{"compound": "Al(Me-amd)I adsorbed on Al/Rh-terminated RhAl(110)", "system": "Me-amd: N,N'-dimethylacetamidinate", "method": "rev-vdW-DF2", "remark": "a pose with a barely broken bond is lower; some starts fell apart, so it may be short-lived", "shortest bond from adsorbate Al to surface Rh [Å]": 2.37, "shortest bond from adsorbate Al to surface Al [Å]": 3.09, "shortest bond from adsorbate I to surface Rh [Å]": 2.79, "Al-N bond length within the adsorbate [Å]": 1.92, "longest C-N bond length within the adsorbate [Å]": 1.45, "Al-C bond length within the adsorbate [Å]": 2.34}